Simulation summary

Formula  Space group  Case  Theory  Conduction-band effective mass [m_0]
monoclinic LuGa<sub>3</sub>C<sub>3</sub>  Cc  -  r²SCAN+SOC  0.59
Al3SbO7  R3m  on the lattice of Al3PO7  r2SCAN meta-GGA  0.56